Calculated properties

1. nickel tantalate [Cmmm]: r2SCAN (remark: not the ground state) formation enthalpy -2.67 eV per atom
2. scheelite-type CaMoO4 [I41/a]: rMS-RPBEl CBM effective mass 2.63 mₑ
3. PtSn3S6Se2 [C2]: SevenNet-l3i5 (machine-learned potential) lowest Γ-point phonon frequency excluding acoustic modes (imaginary reported as negative) 55.84 1/cm
4. AgCu$_{5}$Sn$_{2}$ [Pmm2]: PBEsol formation enthalpy 0.00 eV per atom
5. ZrPtS$_{3}$Se [Pm]: r2SCAN+rVV10 a-axis lattice constant 5.915 Å, b lattice parameter 3.645 Å, c-axis lattice parameter 6.009 Å, mass density 5.927 g/cm^3, average distance from each atom to its closest neighbor 2.446 Å, conventional-cell β 93.73 deg
6. 1T-hafnium diselenide [P$\bar{3}$m1]: LDA volume per atom 23.1 Å3/atom
7. Rb3MnO4 [I-42m]: HSE06 mass density 3.685 g/cm^3, average distance from each atom to its closest neighbor 2.122 Å, a-axis lattice constant 6.798 Å, c-axis lattice parameter 7.320 Å, mean distance d$_{avg}$ of the 4 nearest atoms from the Rb site 2.841 Å
8. IrPtGe$_{2}$Si$_{2}$ [R$\bar{3}$m], +2.4% equibiaxial strain in (0001): MACE-MPA-0 (machine-learned potential) strain energy per atom 9.604 meV/atom, average in-plane stress (tensile positive) 3.838 GPa
9. CsNaI$_{2}$O$_{6}$ [Pm]: MACE-MPA-0+D3(BJ) (machine-learned potential) volume per atom 19.4 Å3/atom
10. Sn$_{2}$Ge$_{2}$Pb$_{3}$ [R3m]: PBEsol N(E) within ~0.4 eV of E$_{F}$ 0.228 states/eV per atom
11. Ru$_{2}$ZnGa [I4/mmm]: HSE06 (remark: doubtful: it includes the strain energy of another functional's geometry) formation enthalpy -0.02 eV per atom
12. Au$_{2}$TaSe [R$\bar{3}$m]: r2SCAN N(E) within ~0.2 eV of E$_{F}$ 0.481 states/eV per atom, mean Fermi speed 4.212 10⁵ m/s